First-principles data

Within DFT (r2SCAN), Pd9Bi2Te (P4/mmm) is found to have an imaginary part of the interband dielectric function at 3 eV of 12 and an imaginary part of the interband dielectric function at 5 eV of 7.2.

CaLaRh2 (Fm-3m, #225) was studied in DFT (r2SCAN), where its imaginary part of the interband dielectric function at 3 eV equals 9.8 and its imaginary part of the interband dielectric function at 5 eV equals 8.0.

Ag2Pd7Y3 (R-3m, #166) was studied in DFT (r2SCAN), where its imaginary part of the interband dielectric function at 3 eV equals 10 and its imaginary part of the interband dielectric function at 5 eV equals 5.7.

In7Ir5 (I4mm, #107) was studied in DFT (r2SCAN), where its imaginary part of the interband dielectric function at 0.5 eV equals 70, its imaginary part of the interband dielectric function at 0.75 eV equals 51, its imaginary part of the interband dielectric function at 1 eV equals 35, its imaginary part of the interband dielectric function at 1.25 eV equals 28, its imaginary part of the interband dielectric function at 1.5 eV equals 25 and its imaginary part of the interband dielectric function at 2 eV equals 17.

Within DFT (r2SCAN), AuIrMgZn (Pmmm, #47) is found to have an imaginary part of the interband dielectric function at 3 eV of 13 and an imaginary part of the interband dielectric function at 5 eV of 6.5.

Within DFT (r2SCAN), GaIn2LaPd4 (R-3m, #166) is found to have an imaginary part of the interband dielectric function at 3 eV of 8.8 and an imaginary part of the interband dielectric function at 5 eV of 5.6.

AlY3 (Immm, #71) was studied in DFT (r2SCAN), where its imaginary part of the interband dielectric function at 0.5 eV equals 55, its imaginary part of the interband dielectric function at 0.75 eV equals 38, its imaginary part of the interband dielectric function at 1 eV equals 32, its imaginary part of the interband dielectric function at 1.25 eV equals 20, its imaginary part of the interband dielectric function at 1.5 eV equals 18 and its imaginary part of the interband dielectric function at 2 eV equals 18.

In4La5Sn (P4/mmm, #123) was studied in DFT (r2SCAN), where its imaginary part of the interband dielectric function at 3 eV equals 9.2 and its imaginary part of the interband dielectric function at 5 eV equals 6.2.

Within r²SCAN+rVV10, Sr2SnBi4 (I4/mmm) is found to have an imaginary part of the interband dielectric function at 0.5 eV of 96, an imaginary part of the interband dielectric function at 0.75 eV of 40, an imaginary part of the interband dielectric function at 1 eV of 24, an imaginary part of the interband dielectric function at 1.25 eV of 19, an imaginary part of the interband dielectric function at 1.5 eV of 17 and an imaginary part of the interband dielectric function at 2 eV of 8.9.

Within r²SCAN+rVV10, Ca3Ir (Cmcm, #63) is found to have an imaginary part of the interband dielectric function at 3 eV of 7.7 and an imaginary part of the interband dielectric function at 5 eV of 3.2.

Within DFT (r2SCAN), Li2Pd3Ge (P-3m1) is found to have an imaginary part of the interband dielectric function at 3 eV of 8.6 and an imaginary part of the interband dielectric function at 5 eV of 5.8.

Bi2SbTe3 (P-3m1) was studied in r²SCAN+rVV10, where its imaginary part of the interband dielectric function at 3 eV equals 14 and its imaginary part of the interband dielectric function at 5 eV equals 2.3.

YCoGe3 (I4mm) was studied in DFT (r2SCAN), where its imaginary part of the interband dielectric function at 3 eV equals 17 and its imaginary part of the interband dielectric function at 5 eV equals 11.

PSc3Te2 (C2/c, #15) was studied in DFT (r2SCAN), where its imaginary part of the interband dielectric function at 3 eV equals 8.4 and its imaginary part of the interband dielectric function at 5 eV equals 9.7.

Ba2CuAuSb2 (P-6m2) was studied in r²SCAN+rVV10, where its imaginary part of the interband dielectric function at 3 eV equals 7.7 and its imaginary part of the interband dielectric function at 5 eV equals 8.3.

Within DFT (r2SCAN), Ba8PdPt2Rh (Cmmm, #65) is found to have an imaginary part of the interband dielectric function at 3 eV of 6.5 and an imaginary part of the interband dielectric function at 5 eV of 3.2.

α-manganese arsenide was studied in DFT (r2SCAN), where its imaginary part of the interband dielectric function at 0.5 eV equals 71, its imaginary part of the interband dielectric function at 0.75 eV equals 64, its imaginary part of the interband dielectric function at 1 eV equals 28, its imaginary part of the interband dielectric function at 1.25 eV equals 19, its imaginary part of the interband dielectric function at 1.5 eV equals 15 and its imaginary part of the interband dielectric function at 2 eV equals 13.

Al3Pd12W (P4/mmm, #123) was studied in DFT (r2SCAN), where its imaginary part of the interband dielectric function at 3 eV equals 18 and its imaginary part of the interband dielectric function at 5 eV equals 5.6.

Within DFT (r2SCAN), AuGe3Pt4Sr2 (P-4m2, #115) is found to have an imaginary part of the interband dielectric function at 3 eV of 8.8 and an imaginary part of the interband dielectric function at 5 eV of 5.7.

CuSnV2 (P4/mmm, #123) was studied in DFT (r2SCAN), where its imaginary part of the interband dielectric function at 0.5 eV equals 23, its imaginary part of the interband dielectric function at 0.75 eV equals 20, its imaginary part of the interband dielectric function at 1 eV equals 14, its imaginary part of the interband dielectric function at 1.25 eV equals 16, its imaginary part of the interband dielectric function at 1.5 eV equals 20 and its imaginary part of the interband dielectric function at 2 eV equals 24.

Within DFT (r2SCAN), Au2Mg8Ru (Immm, #71) is found to have an imaginary part of the interband dielectric function at 0.5 eV of 77, an imaginary part of the interband dielectric function at 0.75 eV of 43, an imaginary part of the interband dielectric function at 1 eV of 32, an imaginary part of the interband dielectric function at 1.25 eV of 30, an imaginary part of the interband dielectric function at 1.5 eV of 26 and an imaginary part of the interband dielectric function at 2 eV of 20.

SScSe2 (Cmcm, #63) was studied in r²SCAN+rVV10, where its imaginary part of the interband dielectric function at 0.5 eV equals 12, its imaginary part of the interband dielectric function at 0.75 eV equals 19, its imaginary part of the interband dielectric function at 1 eV equals 14, its imaginary part of the interband dielectric function at 1.25 eV equals 6.4, its imaginary part of the interband dielectric function at 1.5 eV equals 3.8 and its imaginary part of the interband dielectric function at 2 eV equals 2.6.

Within DFT (r2SCAN), ScNb2Al4 (I4/mmm) is found to have an imaginary part of the interband dielectric function at 3 eV of 12 and an imaginary part of the interband dielectric function at 5 eV of 11.

PdAu3Al2 (C2/m) was studied in DFT (r2SCAN), where its imaginary part of the interband dielectric function at 0.5 eV equals 96, its imaginary part of the interband dielectric function at 0.75 eV equals 65, its imaginary part of the interband dielectric function at 1 eV equals 38, its imaginary part of the interband dielectric function at 1.25 eV equals 27, its imaginary part of the interband dielectric function at 1.5 eV equals 19 and its imaginary part of the interband dielectric function at 2 eV equals 13.